[r²SCAN with HSE06 band edges] AlN(10-10) covered by Ta2Ni (remark: this method failed its lab check): n-type Schottky barrier height = 2.53 eV, p-type Schottky barrier height = 3.08 eV